Computed values

Compound & Space group & System & Functional & Remark & Result \\
\hline
RuCo4Cu3 & Pmmm & - & MACE-MPA-0 (machine-learned potential) & - & V/N 11.7 Å³ per atom \\
In2Al2PAs3 & Cmm2 & -3% biaxial strain in the (001) plane & mBEEF & - & computed minimum vertical band gap 1.465 eV \\
C$_4$H$_7$BrINTe$_2$ & No. 9 & at 9 GPa & DFT (r2SCAN) & - & hole eff. mass (directional harmonic avg.) 1.432 m₀ \\
C$_{23}$H$_{25}$NO$_4$ & No. 2 & at 2 GPa & HSE06+D3(BJ) & doubtful: the cell isn't fully relaxed & minimum optical phonon frequency ω$_{min}$ at the Γ point (imaginary modes negative) 44.87 1/cm \\
U$_4$Ir$_4$TlIn & No. 83 & +1.5% biaxial strain in the (001) plane & DFT-PBEsol & - & computed VBM–CBM gap 0.00 eV \\
TaNbPt14 & P-1 & - & r²SCAN+rVV10 & doubtful: it includes the strain energy of another functional's geometry & E$_{form}$ -0.43 eV per atom \\
Zr$_4$HfSiN$_2$ & No. 187 & -1.2% biaxial strain in the (0001) plane & DFT (r2SCAN) & - & length of lattice vector a 3.211 Å; unit-cell edge length c 14.69 Å; density 7.589 g/cm3; mean nearest-neighbour (NN) spacing 2.453 Å; d$_{min}$(N–first shell) 2.268 Å; maximum first-shell bond length around nitrogen 2.269 Å \\
Li2Sn3GeTe6 & C2/m & - & DFT-PBEsol & - & near-Fermi-level density of states (DOS, window half-width ≈ 0.4 eV) 0.343 states/eV per atom \\